Simulation summary

formula  method  d_TS(ad–Cu), shortest, lowest-barrier hop [Å]  vertical distance above the clean surface's outermost atom at the saddle of the minimum-barrier hop [Å]  Bader charge at the saddle point for the most favorable hop [e]  magnitude of the adatom's Hirshfeld magnetic moment (spin only) at the easiest hop's transition state [Bohr magnetons]
one Mo adatom on strained Cu(100) (ε_xx = ε_yy = +1.5%)  r²SCAN+rVV10  2.49  2.00  0.35  4.35